DFT results

[transition-state theory on r2SCAN+rVV10 (no better than guessing on published processes)] bare Co(0001) vs. methylated a-SiO₂ as a SiOCH model (2.8 nm⁻² Si-CH₃, 1.4 nm⁻² OH), initial uptake of bis(ethylcyclopentadienyl)ruthenium with no inhibitor, at 10 Pa precursor (remark: this method missed its lab check on sticking probabilities; first steps on ideal surfaces, not a film's selectivity; one patch of a glass that a learned potential made; the limits are for a further step that takes 1 s or no time; the slab may have a lower form; this approach missed its lab check on selectivity; uptake on Co(0001) may be too high; uptake on SiOCH may be too high): lower bound on log10(r_uptake on Co(0001) / r_uptake on SiOCH) at 150 °C = 18.8, log10(uptake rate on Co(0001) / uptake rate on SiOCH) at 150 °C, upper limit = 22.8